F6HfV [C2/m, #12] by r²SCAN+U → conduction-band density-of-states effective mass 1.5 m0, effective density of states at the conduction band edge at room temperature 4.8e+19 cm⁻³, energy offset of the next same-spin conduction band 0.01 eV, effective mass (holes) 19 m0, density-of-states mass md* for holes 25 m0, hole effective density of states (Nv) at room temperature 3.1e+21 cm⁻³
Ba3NpS6 [R-3c] by r²SCAN+rVV10 → conduction-band density-of-states effective mass 9.3 m0, effective density of states at the conduction band edge at room temperature 7.1e+20 cm⁻³, energy offset of the next same-spin conduction band 0.00 eV, effective mass (holes) 1.2 m0, density-of-states mass md* for holes 2.5 m0, hole effective density of states (Nv) at room temperature 9.9e+19 cm⁻³
Sr2SnAsP [P21/m] by r²SCAN+rVV10 → conduction-band density-of-states effective mass 0.46 m0, effective density of states at the conduction band edge at room temperature 7.9e+18 cm⁻³, CB1–CB2 separation 0.47 eV, effective mass (holes) 1.0 m0, density-of-states mass md* for holes 1.4 m0, hole effective density of states (Nv) at room temperature 3.9e+19 cm⁻³
Li3S3Y [R-3, #148] by r²SCAN → conduction-band density-of-states effective mass 4.3 m0, effective density of states at the conduction band edge at room temperature 2.2e+20 cm⁻³, CB1–CB2 separation 0.19 eV, effective mass (holes) 0.94 m0, density-of-states mass md* for holes 1.3 m0, hole effective density of states (Nv) at room temperature 3.5e+19 cm⁻³
GeNiS [Pca21, #29] by r²SCAN → conduction-band density-of-states effective mass 1.4 m0, effective density of states at the conduction band edge at room temperature 4.1e+19 cm⁻³, CB1–CB2 separation 0.00 eV, effective mass (holes) 0.54 m0, density-of-states mass md* for holes 2.0 m0, hole effective density of states (Nv) at room temperature 6.9e+19 cm⁻³
Cs3Bi [Fm-3m] by r²SCAN+rVV10 → conduction-band density-of-states effective mass 0.17 m0, effective density of states at the conduction band edge at room temperature 1.8e+18 cm⁻³, CB1–CB2 separation 0.33 eV, effective mass (holes) 0.92 m0, density-of-states mass md* for holes 3.0 m0, hole effective density of states (Nv) at room temperature 1.3e+20 cm⁻³
MgFe2O4 [Fd-3m] by r²SCAN+U → conduction-band density-of-states effective mass 3.5 m0, effective density of states at the conduction band edge at room temperature 1.6e+20 cm⁻³, energy offset of the next same-spin conduction band 0.12 eV, effective mass (holes) 2.5 m0, density-of-states mass md* for holes 8.8 m0, hole effective density of states (Nv) at room temperature 6.5e+20 cm⁻³
O3-NaO2Rh by r²SCAN → conduction-band density-of-states effective mass 3.3 m0, effective density of states at the conduction band edge at room temperature 1.5e+20 cm⁻³, CB1–CB2 separation 0.95 eV, effective mass (holes) 6.6 m0, density-of-states mass md* for holes 17 m0, hole effective density of states (Nv) at room temperature 1.8e+21 cm⁻³
Ca2GaMoO6 [P21/c] by r²SCAN+U → conduction-band density-of-states effective mass 2.3 m0, effective density of states at the conduction band edge at room temperature 8.6e+19 cm⁻³, energy offset of the next same-spin conduction band 0.00 eV, spin splitting between the conduction band edges 0.56 eV, effective mass (holes) 7.3 m0, density-of-states mass md* for holes 8.1 m0
CdF8Na2Ti [Cmmm, #65] by r²SCAN → conduction-band density-of-states effective mass 15 m0, effective density of states at the conduction band edge at room temperature 1.5e+21 cm⁻³, CB1–CB2 separation 0.13 eV, effective mass (holes) 1.9 m0, density-of-states mass md* for holes 6.0 m0, hole effective density of states (Nv) at room temperature 3.7e+20 cm⁻³
α-HO2Sc by r²SCAN → conduction-band density-of-states effective mass 5.2 m0, effective density of states at the conduction band edge at room temperature 3e+20 cm⁻³, CB1–CB2 separation 0.00 eV, effective mass (holes) 2.4 m0, density-of-states mass md* for holes 2.8 m0, hole effective density of states (Nv) at room temperature 1.2e+20 cm⁻³
F6Hg3S2Zr [P-3m1, #164] by r²SCAN → conduction-band density-of-states effective mass 0.76 m0, effective density of states at the conduction band edge at room temperature 1.6e+19 cm⁻³, CB1–CB2 separation 1.23 eV, effective mass (holes) 3.6 m0, density-of-states mass md* for holes 7.6 m0, hole effective density of states (Nv) at room temperature 5.3e+20 cm⁻³
AgAsNb4O13 [Cmcm, #63] by r²SCAN → conduction-band density-of-states effective mass 1.6 m0, effective density of states at the conduction band edge at room temperature 5.3e+19 cm⁻³, CB1–CB2 separation 0.27 eV, effective mass (holes) 14 m0, density-of-states mass md* for holes 13 m0, hole effective density of states (Nv) at room temperature 1.1e+21 cm⁻³
CeLuO3 [Pnma, #62] by r²SCAN+U → conduction-band density-of-states effective mass 6.6 m0, effective density of states at the conduction band edge at room temperature 4.3e+20 cm⁻³, energy offset of the next same-spin conduction band 0.00 eV, spin splitting between the conduction band edges 0.58 eV, density-of-states mass md* for holes 35 m0, hole effective density of states (Nv) at room temperature 5.1e+21 cm⁻³
Cs2ScInBr6 [R-3] by r²SCAN+rVV10 → conduction-band density-of-states effective mass 5.1 m0, effective density of states at the conduction band edge at room temperature 2.9e+20 cm⁻³, CB1–CB2 separation 0.01 eV, effective mass (holes) 0.79 m0, density-of-states mass md* for holes 1.5 m0, hole effective density of states (Nv) at room temperature 4.8e+19 cm⁻³
AuSbSe2 [R-3m, #166] by r²SCAN+rVV10 → conduction-band density-of-states effective mass 1.1 m0, effective density of states at the conduction band edge at room temperature 2.9e+19 cm⁻³, CB1–CB2 separation 1.05 eV, effective mass (holes) 0.63 m0, density-of-states mass md* for holes 4.3 m0, hole effective density of states (Nv) at room temperature 2.3e+20 cm⁻³